r2SCAN meta-GGA gives Y2CuZnP2O2 in P-4m2 a formation energy of -2.0 eV per atom.
SevenNet-0+D3(BJ) (machine-learned potential) gives CdZn3SiO6 in R3m a formation energy of -1.5 eV per atom.
BEEF-vdW predicts that LiInCu4 in F-43m has a formation energy of -0.1 eV per atom.
PBEsol+D3(BJ) predicts that KRb3AuICl2 in Pm has a formation energy of -1.5 eV per atom.
mBEEF gives Cs2Rb2OIBr in I4mm a formation energy of -1.6 eV per atom.
r2SCAN+D3(BJ) predicts that SrCaZnTe3 in Cmcm has a formation energy of -1.5 eV per atom.
DFT-LDA gives TiZr2Zn3 in P4/mmm a formation energy of -0.3 eV per atom.
optB88-vdW gives HfCuSn in P63mc a formation energy of -0.2 eV per atom.
HSE06 hybrid DFT gives eta-AuSn4 in Ccce a formation energy of 0.0 eV per atom. Experiment gives AuSn4 (phase not stated) a formation enthalpy of -9.25 kcal/mol (298.15 K).
HSE06 hybrid DFT predicts that BeMg3STe3 in R3m has a formation energy of -1.0 eV per atom.
r2SCAN+D3(BJ) predicts that Au2AgAl in P4/mmm has a formation energy of -0.2 eV per atom.
DFT (PBEsol) gives Nb2Si3C5 in P3m1 a formation energy of 0.1 eV per atom.
r2SCAN meta-GGA predicts that Ba8NiPt3 in R-3m has a formation energy of -0.5 eV per atom.
PET-MAD-S 1.6+D3(BJ) (machine-learned potential) gives RbLiCdS2 in I-4m2 a formation energy of -1.3 eV per atom.
PET-OMat-S (machine-learned potential) predicts that Ru3Rh in P63/mmc has a formation energy of 0.0 eV per atom.
LAK gives NiPdIn4 in P4/mmm a formation energy of -0.3 eV per atom.